Computed values

[r2SCAN+rVV10 with HSE06 band edges] P6/mmm HfB2(0001) on Fm-3m Cs2GeF6(111) (remark: this method failed a lab check: a barrier's change between two metals on one substrate): electron barrier = 0.982 eV, hole barrier = 7.81 eV
[r2SCAN+rVV10 with HSE06 band edges] Pm-3m Sc3InN(110) on R-3m RbDyO2(10-14) (remark: this method failed a lab check: a barrier's change between two metals on one substrate; 4f levels left out): electron barrier = 0.811 eV, hole barrier = 4.23 eV
[r2SCAN with HSE06 band edges] Ag/CdSe(000-1) interface (remark: this method failed a lab check: a barrier's change between two contacts on one III–V crystal; this method failed a lab check: a barrier's change between two nitrides or other such compounds on Si or Ge): electron barrier = -0.169 eV, hole barrier = 1.58 eV; vs experimental value: Ag on CdSe: Schottky barrier for electrons = 0.43 eV (298 K, vacuum-cleaved surface, photoresponse)
[r2SCAN+rVV10 with HSE06 band edges] Fm-3m Al(110) on Pnma BaCl2(001) (remark: this method failed a lab check: a barrier's change between two metals on one substrate): electron barrier = 2.24 eV, hole barrier = 4.01 eV
[r2SCAN+rVV10 with HSE06 band edges] InGaAs2(001) [P-4m2] [zincblende (100)] covered by PrHg(100) [Pm-3m] (remark: this method failed a lab check: a barrier's change between two metals on one substrate; 4f levels left out): electron barrier = -0.273 eV, hole barrier = 0.832 eV
[r2SCAN with HSE06 band edges] Sb/InGaP2(001) interface (remark: this method failed a lab check: a barrier's change between two contacts on one III–V crystal; this method failed a lab check: a barrier's change between two nitrides or other such compounds on Si or Ge): electron barrier = 0.872 eV, hole barrier = 0.862 eV
[r2SCAN+rVV10 with HSE06 band edges] MgTe2O5(110) [Pbcn] covered by Pt(100) [Fm-3m] (remark: this method failed a lab check: a barrier's change between two metals on one substrate): electron barrier = 2.64 eV, hole barrier = 0.627 eV
[r2SCAN+rVV10 with HSE06 band edges] Au(001) deposited on β-gallia-type Al2O3(100): electron barrier = 3.37 eV; vs experimental value: Au on Al2O3 (amorphous): Schottky barrier for electrons = 4.1 eV (ALD film on (100) Si, not crystallized, internal photoemission)